{"compound": "hexagonal WN(0001)/hexagonal Ho(0001), fit 3", "method": "r2SCAN+rVV10", "work of separation [J/m²]": 6.38, "shortest distance across [Å]": 2.12, "contact potential [eV]": 4.04}
{"compound": "R-3c AlF3(01-12) on Pm-3m Ca3SnO(100), fit 2", "method": "r2SCAN+rVV10", "work of separation [J/m²]": 1.20, "shortest distance across [Å]": 1.77, "interface dipole [eV]": 2.68}
{"compound": "cubic BeS(110)/cubic LiZnN(110)", "method": "r2SCAN+rVV10", "work of separation [J/m²]": 2.38, "shortest distance across [Å]": 1.68, "interface dipole [eV]": 2.24}
{"compound": "tetragonal AgAlS₂(110)/tetragonal ZnF₂(110)", "method": "r2SCAN+rVV10", "work of separation [J/m²]": 0.848, "shortest distance across [Å]": 1.76, "interface dipole [eV]": 0.472}
{"compound": "Pbam Ti9Se2(010) on I4/mmm In(110)", "method": "r2SCAN+rVV10", "work of separation [J/m²]": 1.79, "shortest distance across [Å]": 2.97, "contact potential [eV]": -0.0390}
{"compound": "tetragonal ZnIn₂Se₄(100)/orthorhombic BaTiO₃(100)", "method": "r2SCAN+rVV10", "work of separation [J/m²]": 0.306, "shortest distance across [Å]": 2.81, "interface dipole [eV]": -0.518}
{"compound": "orthorhombic VB(010)/W(110) (Im-3m)", "method": "r2SCAN+rVV10", "work of separation [J/m²]": 6.47, "shortest distance across [Å]": 2.08, "contact potential [eV]": 0.409}
{"compound": "cubic ScAl₃(110)/cubic Co₂MnGa(110), fit 3", "method": "r2SCAN+rVV10", "work of separation [J/m²]": 3.02, "shortest distance across [Å]": 2.35, "contact potential [eV]": -0.679}